DFT results

| Crystal | Space group | Theory | Shortest P–P bond length [angstrom] | Minimum Pd–P interatomic distance [angstrom] | Minimum Ba–Pd interatomic distance [angstrom] |
|---|---|---|---|---|---|
| Ba3Pd4P4 | Pmmm, #47 | r²SCAN | 2.31 | 2.46 | 3.28 |